Computed values

Formula  Symmetry  Case  Functional  Remark  Result  lab value
Sc2ZnO4  Fd-3m  S substituting for O, 3.12% S  hybrid DFT (HSE06)  -  lattice constant a 8.788 angstrom; average of the 4 shortest interatomic distances from the doping site 2.398 angstrom; change in average atomic volume 1.845 %  -
YMnC2  P6_3/mmc, hexagonal  (11-20) face, film thickness 8.4 Å  hybrid DFT (HSE06)  -  N(E) within ~0.2 eV of EF 0.188 states/eV per atom; spin polarisation near the Fermi level -22.75 %  -
zinc tin trioxide  Pnc2, orthorhombic  (010) face, film thickness 15.6 Å  HISS  -  calculated E_gap 3.41 eV  ZnSnO3 (phase not stated): band gap 3.5 eV (1e+20 carriers per cm³)
Co3Ni4Al7  Pm  neutral Al vacancy (site 1 of 7), 28-atom cell, from the pure elements  MS-B86bl  doubtful: it includes the strain energy of another functional's geometry  formation energy 3.04 eV  -
SrRh4P3  P4/mmm, tetragonal  substitutional sulfur on the phosphorus site (S(P)) (4-fold site), 1 in every 12 substituted  hybrid DFT (HSE06)  -  N(E) within ~0.4 eV of EF 0.256 states/eV per atom  -
Pd2Cu7  P-31m, trigonal  (11-20) face, film thickness 4.5 Å  BEEF-vdW  doubtful: it includes the strain energy of another functional's geometry  surface energy σ 1.41 J m-2  -
TiPt3Se8  P-3m1, trigonal  neutral selenium antisite on the platinum site (Se(Pt)) (site 2 of 2), cell size N_atoms = 36  rVV10  -  N(E) within ~0.4 eV of EF 0.341 states/eV per atom  -
HfRu3C  Pm-3m, cubic  substitutional boron on the carbon site (B(C)), 1 in every 8 substituted  DFT (r2SCAN)  -  substitutional energy -0.81 eV  -
LaTi3O7  P21/m  Cl substituting for O (site 5 of 7), 1 in 28  WC  -  N(E) within ~0.4 eV of EF 0.408 states/eV per atom  -
RhTeBr  P2_1/m, monoclinic  isolated sheet, N = 2 layers  r2SCAN+D3(BJ)  -  EA 5.57 eV  -
BaCa2Br6  P-31m, trigonal  (11-20) face, film thickness 7.4 Å  PET-OMat-S (machine-learned potential)  -  surface energy σ 0.17 J m-2  -
TiAgCu4  F-43m, cubic  neutral silver antisite on the copper site (Ag(Cu)), cell size N_atoms = 24  DFT (r2SCAN)  -  N(E) within ~0.4 eV of EF 0.573 states/eV per atom  -
Ca2NiCuSn4  Amm2  (010) surface, 6.5 Å film  r2SCAN+rVV10  -  work function φ 3.87 eV  -
Mg3Sc4Hf  P4/mmm, tetragonal  (110) face, film thickness 6.8 Å  DFT (PBEsol)  -  work function φ 3.39 eV  -
HfTi2N  Cmmm, orthorhombic  -  DFT (PBEsol)  without LO-TO splitting  highest-frequency Γ mode without LO–TO splitting 663 cm-1  -
RhCu2Zn5  C2/m, monoclinic  neutral zinc-site vacancy (V(Zn)) (next to 4 Cu, 2 Rh and 6 Zn), cell size N_atoms = 32  DFT (r2SCAN)  -  N(E) within ~0.4 eV of EF 0.275 states/eV per atom  -
NiCu4Al2  R3m, rhombohedral  (11-20) face, film thickness 4.0 Å  EV93  -  work function φ 4.05 eV  -
MgRh2Pt  P4/mmm, tetragonal  -  DFT (r2SCAN)  -  lattice constant a 3.867 angstrom; length of lattice vector c 3.882 angstrom  -
WMo2Ru5  Fmm2, orthorhombic  neutral interstitial boron (B(i)), 32-atom supercell, elemental reference states  DFT (PBEsol)  -  formation energy 0.10 eV  -
ZnAl4As4Se  R3m  (11-20) surface, 4.0 Å film  vdW-DF3-opt2  -  EA 3.77 eV  -
W2MoAl  Ama2, orthorhombic  substitutional iron on the molybdenum site (Fe(Mo)), 1 in every 8 substituted  DFT (PBEsol)  -  substitutional energy 0.81 eV  -
Zr2VTe6  C2/m  -  r2SCAN+D3(BJ)  -  N(E) within ~0.2 eV of EF 0.409 states/eV per atom; spin polarisation near the Fermi level 50.99 %; highest spin magnetic moment among all atomic sites 1.934 μB  -
Rh3Al4  R-3m, rhombohedral  (0001) face, film thickness 13.4 Å  hybrid DFT (HSE06)  doubtful: it includes the strain energy of another functional's geometry  surface energy σ 1.59 J m-2  -
RbK4CuSb2  R-3m, rhombohedral  neutral interstitial oxygen (O(i)), 32-atom supercell, elemental reference states  hybrid DFT (HSE06)  doubtful: it includes the strain energy of another functional's geometry  formation energy -2.15 eV  -
LaCoC2  Cc, monoclinic  -  DFT (r2SCAN)  -  average volume per atom 13.5 Å³ per atom  -
Mo5Se8Te2  -  Sc substituting for Mo (site 4 of 5) in a sheet, 20% Sc  r2SCAN+rVV10  -  work function φ 5.44 eV  -
PbTaNbV2O11  R3m  -  DFT (PBEsol)  -  average volume per atom 15.1 Å³ per atom  -
Ir2Si  Pnma  Ga substituting for Si, 1 in 8  DFT (r2SCAN)  -  N(E) within ~0.4 eV of EF 0.438 states/eV per atom  -
Cu7Sn  Fm-3m, cubic  substitutional bismuth on the tin site (Bi(Sn)), 1 in every 4 substituted  DFT-LDA  doubtful: it includes the strain energy of another functional's geometry  substitutional energy 1.38 eV  -
MgPd5Ag4  P4/mmm, tetragonal  (101) face, film thickness 9.3 Å  hybrid DFT (HSE06)  -  N(E) within ~0.2 eV of EF 0.203 states/eV per atom  -
Zn2MnPN4  Fmm2, orthorhombic  -  DFT (PBEsol)  -  highest spin magnetic moment among all atomic sites 3.186 μB  -
Hf3ZrSe8  R-3m  -  v2-sregTM  -  hole effective mass mh* harmonically averaged over directions 0.275 mₑ  -